Calculated properties

[r²SCAN+rVV10] KNiGe (P4/nmm, tetragonal): formation energy from the elements = -0.16 eV atom⁻¹
[r2SCAN meta-GGA] cubic Laves phase HfW2: formation energy from the elements = -0.17 eV atom⁻¹
[vdW-DF3-opt2] PdS6Cl2 (P21/c, monoclinic): formation energy from the elements = -0.20 eV atom⁻¹
[r2SCAN meta-GGA] Cu3Zn4S6 (P3m1): formation energy from the elements = -0.69 eV atom⁻¹
[r2SCAN meta-GGA] ThU3Al8 (R3m): formation energy from the elements = -0.33 eV atom⁻¹
[r2SCAN meta-GGA] Ba3CaTb8Pd4O20 (Pnc2, orthorhombic): formation energy from the elements = -2.96 eV atom⁻¹
[r²SCAN+rVV10] K3LuI6 (R3, rhombohedral): formation energy from the elements = -1.61 eV atom⁻¹
[r²SCAN+rVV10] zinc-blende BeSe (F-43m): formation energy from the elements = -0.94 eV atom⁻¹
[r²SCAN+U] ZnCr2O7 (C2/c, monoclinic): formation energy from the elements = -1.60 eV atom⁻¹
[r2SCAN meta-GGA] NbAsSeS (R-3m, rhombohedral): formation energy from the elements = -0.82 eV atom⁻¹
[r2SCAN meta-GGA] Th2N2Te (P-3m1, trigonal): formation energy from the elements = -2.00 eV atom⁻¹
[r²SCAN+rVV10] NaSi2H (P3m1, trigonal): formation energy from the elements = -0.10 eV atom⁻¹
[r²SCAN+U] cubic perovskite NaMoO3: formation energy from the elements = -2.05 eV atom⁻¹
[r2SCAN meta-GGA] tetragonal SrTiO3 (I4/mcm): formation energy from the elements = -3.45 eV atom⁻¹ [experiment: SrTiO3 (Pm-3m): formation enthalpy -1672.4 kJ/mol (298 K)]
[r²SCAN+rVV10] CsHf3Te2 (P4/mmm, tetragonal): formation energy from the elements = -0.74 eV atom⁻¹
[r2SCAN meta-GGA] Hf5Pt19 (P-62m, hexagonal): formation energy from the elements = -0.92 eV atom⁻¹
[HSE06+D3] defect chalcopyrite ZnGa2S4: formation energy from the elements = -0.89 eV atom⁻¹
[r2SCAN meta-GGA] TbThAl4 (F-43m, cubic): formation energy from the elements = -0.51 eV atom⁻¹
[r²SCAN+rVV10] ThB (Fm-3m, cubic): formation energy from the elements = 0.05 eV atom⁻¹
[r²SCAN+rVV10] SrSnS3 (Pnma, orthorhombic): formation energy from the elements = -1.34 eV atom⁻¹
[r2SCAN meta-GGA] ZrReP (P-62m, hexagonal): formation energy from the elements = -0.95 eV atom⁻¹
[HSE06+D3] TlCuI2 (I4/mcm, tetragonal): formation energy from the elements = -0.46 eV atom⁻¹
[r2SCAN meta-GGA] Mg2NiSi (P63/mmc, hexagonal): formation energy from the elements = -0.28 eV atom⁻¹
[DFT (PBEsol)] Zn2GeO4 (I-42d, tetragonal): formation energy from the elements = -1.59 eV atom⁻¹
[r²SCAN+rVV10] Ra2Ca2Bi2O (P63/mmc, hexagonal): formation energy from the elements = -1.60 eV atom⁻¹
[r2SCAN meta-GGA] Sr3O(CO4) (Pnma): formation energy from the elements = -2.63 eV atom⁻¹
[r2SCAN meta-GGA] Pt3TlPb2 (P6/mmm, hexagonal): formation energy from the elements = -0.13 eV atom⁻¹
[r2SCAN meta-GGA] NiPtSn2 (Pnnm): formation energy from the elements = -0.42 eV atom⁻¹
[HSE06+D3] ThAgAsO (P4/nmm): formation energy from the elements = -2.04 eV atom⁻¹
[r2SCAN meta-GGA] IrPbSn (F-43m): formation energy from the elements = -0.07 eV atom⁻¹
[r²SCAN+rVV10] CsPd2Si2 (I4/mmm): formation energy from the elements = -0.33 eV atom⁻¹
[r2SCAN meta-GGA] Zr2InCBi (R3m, rhombohedral): formation energy from the elements = -0.60 eV atom⁻¹